First-principles data

monoclinic HfO2 (P21/c), Sr on Hf's site next to interstitial H, net spin 0 μB at charge +1 and 1 μB at charge 0 by HISS (remark: one charge is never the lowest (negative U)) => mass-weighted displacement ΔQ between the charge states (+1/0) 5.42 amu^½ Å, largest displacement of an atom between the charge states (+1/0) 0.59 Å